DFT results

We ran PBEsol on H2HfSe in R3m and found that its lowest optical phonon at the zone centre (negative if imaginary) is 169.6 cm⁻¹.

When N2TaTi in Pmma is calculated with MACE-MPA-0 (machine-learned potential) (remark: without LO-TO splitting), the highest zone-center phonon is 519 cm-1.

We ran r2SCAN on Ga2InTe2 in R3m and found that its volume is 26.8 Å³/atom.

When Au3GeY in P4mm is calculated with HSE06, the formation energy is -0.49 eV/atom.

When rhombohedral GaLaO3 (under uniaxial strain of +3.6% in the [1-100] direction) is calculated with r2SCAN+D3(BJ), the lowest optical phonon at the zone centre (negative if imaginary) is 33.85 cm⁻¹, the mean electronic relative permittivity is 4.666 and the long-wavelength refractive index (mean over directions) is 2.160.

We ran r2SCAN on Al2AsGa2N3 in Cmm2 and found that its formation energy is -0.67 eV/atom.

We ran HSE06 on Al4AsP2Sb in Amm2 (ε_biax = -1.5% in the (001) plane) and found that its calculated band gap is 0.89 eV.

When CaGe in Cmcm (ε_biax = +1.5% in the (001) plane) is calculated with r2SCAN, the lowest optical phonon at the zone centre (negative if imaginary) is 83.23 cm⁻¹.

When MoTa2W4 in R-3m is calculated with r2SCAN, the lattice constant a is 4.507 Å, the lattice constant c is 19.53 Å, the density is 17.30 g/cm³, the mean distance to the nearest neighbour is 2.730 Å, the shortest distance from Mo to its first shell of neighbours is 2.759 Å and the longest distance from Mo to its first shell of neighbours is 2.759 Å.

When HgMgS2 in P-4m2 is calculated with WC, the volume is 24.0 Å³/atom.

We ran PBEsol+DMFT on Al3Ga3Mn4Ru2 in I4/mmm and found that its largest lasting moment of a d shell in the paramagnet is 2.736 μB and its largest instantaneous moment of a d shell is 3.080 μB.

When HfN2Sc in P4/mmm is calculated with r2SCAN, the resistivity times mean free path, ρλ (in the basal plane) is 10.45 10⁻¹⁶ Ω m² and the resistivity times mean free path, ρλ (along c) is 11.12 10⁻¹⁶ Ω m².

We ran HSEsol on Ag2Au4La5Y in I4mm and found that its density of states within about 0.4 eV of the Fermi level is 0.664 states/eV per atom.

We ran r2SCAN on MgYGaO4 in Imma and found that its calculated smallest direct gap is 3.320 eV.

When YbAgRuSi2 in F222 is calculated with TPSS (remark: doubtful: it includes the strain energy of another functional's geometry), the energy of mixing from YbRu2Si2 and YbAg2Si2 in the I4/mmm structure is 111.4 meV/atom.

When Mg2SSe2Zn in Imm2 is calculated with r2SCAN, the lowest optical phonon at the zone centre (negative if imaginary) is 74.29 cm⁻¹, the mean electronic relative permittivity is 4.651 and the long-wavelength refractive index (mean over directions) is 2.157.

We ran PBEsol on C3Ta2Ti2 in C2/m and found that its elastic Debye temperature is 563.9 K.

We ran LDA on KNa5O2S in Cm and found that its formation energy is -1.27 eV/atom.

We ran r2SCAN+rVV10 on GeSSc2Te3 in R3m (ε_biax = +0.5% in the (0001) plane) and found that its lattice constant a is 3.954 Å, its lattice constant c is 40.86 Å, its density is 5.200 g/cm³, its mean distance to the nearest neighbour is 2.765 Å, its shortest distance from Sc to its first shell of neighbours is 2.727 Å and its longest distance from Sc to its first shell of neighbours is 2.851 Å.

When rock-salt MgO (+1.5% [001]/[110] shear strain) is calculated with PBEsol, the energy relative to the unstrained cell is 0.938 meV/atom and the shear stress is 2.167 GPa.

When orthorhombic Cu2GeSe3 in Imm2 is calculated with r2SCAN, the lattice constant a is 3.986 Å, the lattice constant b is 11.72 Å, the lattice constant c is 5.539 Å, the density is 5.602 g/cm³ and the mean distance to the nearest neighbour is 2.386 Å. When it is measured, a = 5.589, c = 5.485 Å (298 K, on the paper's own axes) and the density is 5.57 g/cm³.

We ran PBEsol on Rb2MnCl5Br in I4mm and found that its elastic constant C44 is 9.10 GPa, its largest spin moment on one atom is 2.809 μB, its Poisson's ratio (Hill average) is 0.266, its longitudinal speed of sound in a polycrystal is 2.659 km/s, its transverse speed of sound in a polycrystal is 1.502 km/s and its elastic Debye temperature is 166.0 K.

We ran LDA on CaPdGa6 in P4/mmm (on the lattice of CaPdAl6) and found that its density of states within about 0.2 eV of the Fermi level is 0.297 states/eV per atom.

We ran PBEsol on CdCu2SSnTe3 in Cm (under an applied pressure of 0.5 GPa) and found that its density of states within about 0.2 eV of the Fermi level is 0.051 states/eV per atom.

When Mg2Ti2Zr in I4/mmm is calculated with PBEsol, the density of states within about 0.2 eV of the Fermi level is 0.872 states/eV per atom, the shear modulus (Hill average) is 30.96 GPa, the Young's modulus (Hill average) is 80.64 GPa, the elastic constant C11 is 141.2 GPa, the elastic constant C12 is 10.12 GPa and the elastic constant C13 is 62.53 GPa.

We ran LAK on Pt3Se2 in R32 and found that its calculated band gap is 0.00 eV.

We ran r2SCAN on HfZrMoN3 in P-6m2 (remark: doubtful) and found that its resistivity from phonons at 300 K (in the basal plane) is 164.9 μΩ cm, its resistivity from phonons at 300 K (along c) is 239.5 μΩ cm, its electron-phonon coupling constant λ is 1.793 and its electrons' mean free path at 300 K is 1.094 nm.

We ran HSE06 on BiCdGaTe in R3m (at the lattice parameters of CdAlBiTe) and found that its calculated band gap is 0.00 eV.

When Mg3N6NbTa2 in C2/m is calculated with r2SCAN+SOC, the volume is 10.4 Å³/atom.

We ran LDA on LiO4RbW in I-4 and found that its calculated smallest direct gap is 4.621 eV.

When Al5N2P3 in Imm2 is calculated with r2SCAN, the lattice constant a is 3.543 Å, the lattice constant b is 17.83 Å, the lattice constant c is 4.989 Å, the density is 2.695 g/cm³, the mean distance to the nearest neighbour is 2.056 Å and the mean distance from P to its 4 nearest neighbours is 2.328 Å.

We ran HSE06 on CaFH3K2 in Immm (ε_biax = -1% in the (001) plane) and found that its calculated smallest direct gap is 4.524 eV, its energy relative to the unstrained cell is 0.841 meV/atom and its mean in-plane stress, positive in tension is -0.702 GPa.